DFT results

With HSE06 on r2SCAN geometries, we obtain for an O atom (neighbours Ga at 1.92 Å (which has 4 O), Zn at 2.03 Å (4 O), Zn at 2.07 Å (3 O), In at 2.12 Å (5 O); 2.48 Å from the defect) at an O vacancy (charge 0; the missing O was bonded to 2 In and 1 Zn; nearest metals Zn at 1.7 Å, In at 1.9 Å, In at 2.4 Å, Zn at 2.9 Å and Zn at 3.1 Å) in amorphous InGaZnO₄ cooled from the melt at 270 K/ps (remark: such values missed their lab check; a learned potential made the glass) a quadrupole coupling C_Q of ¹⁷O of -2.85 MHz and a field-gradient asymmetry η of 0.57.